ordered Mg0.5Hg0.25Zn0.25Sb in P21 | r²SCAN | magnetic moment: 0.00 μB/atom